Calculated properties

compound	space group	system	method	cleavage energy [J/m2]
α-GeS	-	2D sheet, 3-layer	rev-vdW-DF2	0.5
S4SnZr	P2/m, no. 10	2D sheet, 1L	PBE+D3(BJ)	0.4
Br3Ir	C2/m, no. 12	2D sheet, 2-layer	PBE+D3(BJ)	0.3
3R-MoSe2	-	2D sheet, 5-layer	optB88-vdW	0.4